{"compound": "NaP2SbSe6", "space_group": "C2", "method": "MACE-MPA-0+D3(BJ) (machine-learned potential)", "bulk modulus [GPa]": 25}
{"compound": "Ga4PN2Sb", "space_group": "No. 121", "method": "PBE+D3(BJ)", "bulk modulus [GPa]": 94}